{"formula": "w-AlN", "case": "complex formed by Li substituting for Al and S substituting for N, charge +1, spin 1, about Cs symmetry, nucleus: N with 4 Al at 1.88 to 1.90 Å, 2.91 Å from the atom with the most spin, mean of 2 alike", "xc": "hybrid DFT (HSE06)", "PAW-sphere p spin population of the atom [electrons]": 0.031}
{"formula": "alpha-Al2O3", "sg": "R-3c", "case": "complex formed by Cl substituting for O and Y substituting for Al, charge 0, spin 1/2, about C1 symmetry, nucleus: O with 4 Al at 1.86 to 1.99 Å, 3.13 Å from the atom with the most spin", "xc": "hybrid DFT (HSE06)", "remark": "this charge is never the stable one", "PAW-sphere p spin population of the atom [electrons]": 0.009}